DFT results

compound; case; functional; remark; barrier to reach the tetragonal phase [meV per formula unit]
Pb-substituted polar orthorhombic Hf0.5Zr0.5O2 with Pb on 6.25% of cation sites and 3.12% of the O sites vacant to compensate it; fully relaxed, one Hf15Zr15Pb2O62 SQS, uniform switching through the tetragonal P4_2/nmc structure; HSE06 on r²SCAN+rVV10 geometries; "not checked against measurements; the tetragonal structure is distorted; the reversed state isn't stable"; 39.8
Sb-substituted polar orthorhombic HfO2 with Sb on 18.8% of cation sites and 4.69% of the O sites vacant to compensate it; fully relaxed, one Hf26Sb6O61 SQS, uniform switching through the tetragonal P4_2/nmc structure; HSE06 on r²SCAN+rVV10 geometries; "not checked against measurements; the tetragonal structure is distorted; the reversed state isn't stable"; 47.6
ZrO2 in the polar orthorhombic Pca2_1 structure with Y replacing 12.5% and Ti replacing 6.25% of the cations, charge-balanced by vacancies on 3.12% of the O sites; fully relaxed, one Zr26Y4Ti2O62 SQS, uniform switching through the tetragonal P4_2/nmc structure; r²SCAN+rVV10; "not checked against measurements; the polar phase is strongly distorted; the tetragonal structure is distorted; the reversed state isn't stable"; 23.1
polar orthorhombic (Pca21) Hf0.5Zr0.5O2 with La on 6.25% of the cation sites, Al on 6.25% of the cation sites and compensating vacancies on 3.12% of the O sites; stress-free, one quasi-random Hf14Zr14La2Al2O62 cell, uniform polarization reversal through the tetragonal structure; r²SCAN+rVV10; "not checked against measurements; the polar phase is strongly distorted; the tetragonal structure is distorted; the reversed state isn't stable"; 7.5
Pca2_1 ZrO2:Ge with 6.25% Ge on the cation sublattice and 3.12% uncompensated O vacancies on the O sublattice; fully relaxed, one Zr30Ge2O62 SQS, uniform switching through the tetragonal P4_2/nmc structure; r²SCAN+rVV10; "not checked against measurements; the tetragonal structure is distorted; the reversed state isn't stable"; 22.2
ZrO2 in the polar orthorhombic Pca2_1 structure with Al replacing 3.12% and Ga replacing 3.12% of the cations, charge-balanced by vacancies on 1.56% of the O sites; fully relaxed, one Zr30AlGaO63 SQS, uniform switching through the tetragonal P4_2/nmc structure; r²SCAN+rVV10; "not checked against measurements; the reversed state isn't stable"; 9.9
nitrogen-doped polar orthorhombic Hf0.5Zr0.5O2 (space group Pca2_1), N on 6.25% of anion sites, compensating V_O on 3.12% of O sites; fully relaxed, one Hf16Zr16O58N4 SQS, uniform switching through the tetragonal P4_2/nmc structure; r²SCAN+rVV10; "not checked against measurements; the reversed state isn't stable"; 19.5
polar orthorhombic (Pca21) Hf0.5Zr0.5O2 with Si on 9.38% of the cation sites; fully relaxed, one Zr15Hf14Si3O64 SQS, uniform switching through the tetragonal P4_2/nmc structure; r²SCAN+rVV10; "not checked against measurements; the tetragonal structure is distorted; the reversed state isn't stable"; 3.5
HfO2 in the polar orthorhombic Pca2_1 structure with Al replacing 6.25% and Y replacing 6.25% of the cations, charge-balanced by vacancies on 3.12% of the O sites; fully relaxed, one Hf28Al2Y2O62 SQS, uniform switching through the tetragonal P4_2/nmc structure; r²SCAN+rVV10; "not checked against measurements; the polar phase is strongly distorted; the tetragonal structure is distorted; the reversed state isn't stable"; 10.3
polar orthorhombic (Pca21) ZrO2 with Nd on 12.5% of the cation sites and compensating vacancies on 3.12% of the O sites; stress-free, one quasi-random Zr28Nd4O62 cell, uniform polarization reversal through the tetragonal structure; r²SCAN+rVV10; "not checked against measurements; the polar phase is strongly distorted; the tetragonal structure is distorted; the reversed state isn't stable"; 5.5
Hf0.5Zr0.5O2 in the polar orthorhombic Pca2_1 structure with Y replacing 12.5% and Ge replacing 6.25% of the cations, charge-balanced by vacancies on 3.12% of the O sites; fully relaxed, one Hf13Zr13Y4Ge2O62 SQS, uniform switching through the tetragonal P4_2/nmc structure; HSE06 on r²SCAN+rVV10 geometries; "not checked against measurements; the tetragonal structure is distorted; the reversed state isn't stable"; 16.0
Gd-substituted polar orthorhombic ZrO2 with Gd on 12.5% of cation sites and 3.12% of the O sites vacant to compensate it; fully relaxed, one Zr28Gd4O62 SQS, uniform switching through the tetragonal P4_2/nmc structure; HSE06 on r²SCAN+rVV10 geometries; "not checked against measurements; a more distorted form of the stress-free polar phase is lower; the tetragonal structure is distorted; the reversed state isn't stable"; 8.0
polar orthorhombic (Pca21) HfO2 with La on 12.5% of the cation sites, Ge on 6.25% of the cation sites and compensating vacancies on 3.12% of the O sites; stress-free, one quasi-random Hf26La4Ge2O62 cell, uniform polarization reversal through the tetragonal structure; HSE06 on r²SCAN+rVV10 geometries; "not checked against measurements; the polar phase is strongly distorted; the tetragonal structure is distorted; the reversed state isn't stable"; 29.8
Ca-substituted polar orthorhombic ZrO2 with Ca on 3.12% of cation sites and 1.56% of the O sites vacant to compensate it; +3% biaxially strained (111) film, disorder represented by a single Zr31CaO63 SQS, concerted polarization flip along the tetragonal pathway; r²SCAN+rVV10; "not checked against measurements; the tetragonal structure is distorted; the reversed state isn't stable"; 10.9
Be-substituted polar orthorhombic ZrO2 with Be on 9.38% of cation sites and 4.69% of the O sites vacant to compensate it; fully relaxed, one Zr29Be3O61 SQS, uniform switching through the tetragonal P4_2/nmc structure; HSE06 on r²SCAN+rVV10 geometries; "not checked against measurements; a more distorted form of the stress-free polar phase is lower; the tetragonal structure is distorted; the reversed state isn't stable"; 14.4
polar orthorhombic (Pca21) ZrO2 with Al on 6.25% of the cation sites and compensating vacancies on 1.56% of the O sites; (111) film at -1% biaxial strain, one quasi-random Zr30Al2O63 cell, uniform polarization reversal through the tetragonal structure; HSE06 on r²SCAN+rVV10 geometries; "not checked against measurements; the polar phase is strongly distorted; the reversed state isn't stable"; 4.7
Fe-substituted polar orthorhombic ZrO2 with Fe on 12.5% of cation sites and 3.12% of the O sites vacant to compensate it; fully relaxed, one Zr28Fe4O62 SQS, uniform switching through the tetragonal P4_2/nmc structure; r²SCAN+rVV10; "not checked against measurements; the reversed state isn't stable"; 15.5
ZrO2 in the polar orthorhombic Pca2_1 structure with Al replacing 6.25% and Ge replacing 3.12% of the cations, charge-balanced by vacancies on 1.56% of the O sites; fully relaxed, one Zr29Al2GeO63 SQS, uniform switching through the tetragonal P4_2/nmc structure; HSE06 on r²SCAN+rVV10 geometries; "not checked against measurements; the polar phase is strongly distorted; the reversed state isn't stable"; 5.3
ZrO2 in the polar orthorhombic Pca2_1 structure with Al replacing 6.25% and Sc replacing 6.25% of the cations, charge-balanced by vacancies on 3.12% of the O sites; fully relaxed, one Zr28Al2Sc2O62 SQS, uniform switching through the tetragonal P4_2/nmc structure; r²SCAN+rVV10; "not checked against measurements; a more distorted form of the stress-free polar phase is lower; the tetragonal structure is distorted; the reversed state isn't stable"; 11.8
ZrO2 in the polar orthorhombic Pca2_1 structure with La replacing 6.25% and Gd replacing 6.25% of the cations, charge-balanced by vacancies on 3.12% of the O sites; fully relaxed, one Zr28La2Gd2O62 SQS, uniform switching through the tetragonal P4_2/nmc structure; r²SCAN+rVV10; "not checked against measurements; the polar phase is strongly distorted; the tetragonal structure is distorted; the reversed state isn't stable"; 9.0
Ga-substituted polar orthorhombic HfO2 with Ga on 18.8% of cation sites and 4.69% of the O sites vacant to compensate it; fully relaxed, one Hf26Ga6O61 SQS, uniform switching through the tetragonal P4_2/nmc structure; r²SCAN+rVV10; "not checked against measurements; the tetragonal structure is distorted; the reversed state isn't stable"; 16.2
nitrogen-doped polar orthorhombic Hf0.5Zr0.5O2 (space group Pca2_1), N on 9.38% of anion sites, compensating V_O on 4.69% of O sites; fully relaxed, one Hf16Zr16O55N6 SQS, uniform switching through the tetragonal P4_2/nmc structure; HSE06 on r²SCAN+rVV10 geometries; "not checked against measurements; a more distorted form of the stress-free polar phase is lower; the tetragonal structure is distorted; the reversed state isn't stable"; 22.3
polar Pca2₁ phase of ZrO2 with 9.38 cat.% Al and 9.38 cat.% V; fully relaxed, one Zr26Al3V3O64 SQS, uniform switching through the tetragonal P4_2/nmc structure; r²SCAN+rVV10; "not checked against measurements; the polar phase is strongly distorted; the tetragonal structure is distorted; the reversed state isn't stable"; 4.6
Zn-substituted polar orthorhombic Hf0.5Zr0.5O2 with Zn on 9.38% of cation sites and 4.69% of the O sites vacant to compensate it; fully relaxed, one Zr15Hf14Zn3O61 SQS, uniform switching through the tetragonal P4_2/nmc structure; HSE06 on r²SCAN+rVV10 geometries; "not checked against measurements; the reversed state isn't stable"; 9.6